DFT results

ordered Hf0.2Ti0.8N (space group R-3m, rhombohedral), neutral hydrogen interstitial (H_{i}), 40-site supercell by PBEsol => density of states within about 0.4 eV of the Fermi level 0.370 states/eV per atom